crystal	case	method	remark	result
hydroxylated α-Al2O3(0001), with 15.3 bridging OH per nm²	gain peak (mostly the antisymmetric deformation of CH3 bonded to N) in the infrared difference spectrum (after less before, reacting groups only, field normal to the surface, 20 cm-1 line width) of the step O-H* + SiMe2(NMe2)2 → O-SiMe2(NMe2)* + HNMe2, 1.4 nm² cell	r2SCAN+rVV10	such values missed their lab check in r2SCAN+rVV10; the product may have lower forms	ν̃_harm 1506 cm⁻¹
4H-SiC(0001) with all surface Si atoms passivated by one OH each	etch step (*C)3Si(OH) + HF(g) → (*C)3SiF + H2O(g) (HF replacing OH), simulation box with 0.98 nm² in-plane area	r2SCAN+rVV10	not checked against measurements; on the hexagonally stacked one of this polytype's two terraces	adsorption energy E_ads before reaction (negative = exothermic) -0.54 eV; ΣE(isolated products) − ΣE(isolated reactants) -0.16 eV; energy of the adsorbed products relative to the separated reactants -0.65 eV; desorption energy E_des of the volatile product 0.49 eV
a free-standing (111) film of 5 cation layers cut from polar orthorhombic (Pca21) Hf0.5Zr0.5O2	polar axis c, Hf and Zr in alternate planes, with 1 × (O added as a peroxide) on each face per 45 Å² cell	one-shot HSE06 on r2SCAN+rVV10 orbitals and geometries	not checked against measurements; the k-mesh can miss a band edge	ionization energy at the positive polar face 5.95 eV; IP (P⁻ surface) 7.84 eV; depth of the conduction band minimum below the vacuum level of the positive polar face 2.47 eV; P− surface electron affinity 4.36 eV; calculated E_g (counting any surface states) 3.48 eV
dissociative attachment process e + OsO2Cl → O + OsOCl⁻ in the gas phase	-	r2SCAN-D4//ωB97X-D3(BJ)	not checked against measurements	E_th (thermochemical, 0 K) 4.13 eV